DFT results

crystal  system  method  remark  height of the monolayer's topmost atom above that of the uncoated surface, excluding hydrogen atoms [angstrom]
bare W(110) surface  ordered monolayer of the phosphonic acid C7H9O3P (R-PO(OH)2 → RPO3H* + ½ H2, R = benzyl), 3.54 × 10¹⁴ molecules/cm², 1 per cell  rev-vdW-DF2  this kind of calculation missed its lab check  7.1
bare (101)-oriented anatase TiO2 substrate  ordered monolayer of the thiol C11H25NS (R-SH → RS* + H*, R = 11-aminoundecyl, H* on a surface anion), 3.45 × 10¹⁴ molecules/cm², 2 per cell  rev-vdW-DF2  this kind of calculation missed its lab check; protons moved, so the layer isn't quite the equation's product  11.4
bare Ir(111) surface  ordered monolayer of the thiol C11H25NS (R-SH → RS* + ½ H2, R = 11-aminoundecyl), 3.93 × 10¹⁴ molecules/cm², 1 per cell  rev-vdW-DF2  this kind of calculation missed its lab check  12.2
bare Rh(111)  ordered monolayer of the amine C18H39N (R-NH2 → RNH2*, R = octadecyl), 5.36 molecules per nm², 1 per cell  rev-vdW-DF2  this kind of calculation missed its lab check  25.0
clean wurtzite ZnO(10-10)  ordered monolayer of the thiol C11H24OS (R-SH → RS* + H*, R = 11-hydroxyundecyl, H* on a surface anion), 3.98 × 10¹⁴ molecules/cm², 2 per cell  rev-vdW-DF2  this kind of calculation missed its lab check  12.3
bare (110) surface of NiAl  ordered monolayer of the thiol C11H22S (R-SH → RS* + ½ H2, R = undec-10-enyl), 4.33 × 10¹⁴ molecules/cm², 1 per cell  rev-vdW-DF2  this kind of calculation missed its lab check  11.7
bare Nb(110) surface  ordered monolayer of the carboxylic acid C19H38O2 (R-COOH → RCOO* + ½ H2, R = octadecyl), 4.34 × 10¹⁴ molecules/cm², 1 per cell  rev-vdW-DF2  this kind of calculation missed its lab check; a carboxylate has bent over, and binds through its carbon too  20.1
bare WC(0001), ending in W  ordered monolayer of the thiol C12H26S (R-SH → RS* + ½ H2, R = dodecyl), 5.47 × 10¹⁴ molecules/cm², 2 per cell  rev-vdW-DF2  this kind of calculation missed its lab check  15.6
clean rutile SnO2(110)  ordered monolayer of the carboxylic acid C7H6O2 (R-COOH → RCOO* + H*, R = phenyl, H* on a surface anion), 3.11 × 10¹⁴ molecules/cm², 2 per cell  rev-vdW-DF2  this kind of calculation missed its lab check; sensitive to the slab's thickness  5.3
bare Au(111)  ordered monolayer of the sulfonic acid C10H5F17O3S (R-SO3H → RSO3* + ½ H2, R = 1H,1H,2H,2H-perfluorodecyl), 2.29 molecules per nm², 1 per cell  rev-vdW-DF2  this kind of calculation missed its lab check; without the herringbone reconstruction  12.0
bare θ-TaN(0001), ending in Ta  ordered monolayer of the carboxylic acid C11H5F17O2 (R-COOH → RCOO* + ½ H2, R = 1H,1H,2H,2H-perfluorodecyl), 2.69 molecules per nm², 1 per cell  rev-vdW-DF2  this kind of calculation missed its lab check; a carboxylate has bent over, and binds through its carbon too  11.6
bare (110) surface of RuAl  ordered monolayer of the amine C8H19N (R-NH2 → RNH2*, R = octyl), 5.32 × 10¹⁴ molecules/cm², 2 per cell  rev-vdW-DF2  this kind of calculation missed its lab check; r2SCAN+rVV10's magnetism here may be an artefact  11.8
bare (0001)-oriented α-Al2O3 substrate  ordered monolayer of the thiol C7H8S (R-SH → RS* + H*, R = benzyl, H* on a surface anion), 3.41 × 10¹⁴ molecules/cm², 2 per cell  rev-vdW-DF2  this kind of calculation missed its lab check  5.8
bare Re(0001) surface  ordered monolayer of the amine C10H6F17N (R-NH2 → RNH2*, R = 1H,1H,2H,2H-perfluorodecyl), 3.05 × 10¹⁴ molecules/cm², 1 per cell  rev-vdW-DF2  this kind of calculation missed its lab check  12.3
bare TiC(100)  ordered monolayer of the thiol C12H26S (R-SH → RS* + ½ H2, R = dodecyl), 4.29 molecules per nm², 2 per cell  rev-vdW-DF2  this kind of calculation missed its lab check  12.6
bare tetragonal SrTiO3(001), SrO-ended  ordered monolayer of the carboxylic acid C5H10O2 (R-COOH → RCOO* + H*, R = butyl, H* on a surface anion), 3.3 molecules per nm², 1 per cell  rev-vdW-DF2  this kind of calculation missed its lab check  4.8